First-principles data

Q: What does GFN1-xTB (tight binding) give for wurtzite SiGe?
A: The bulk modulus B0 is 76 GPa.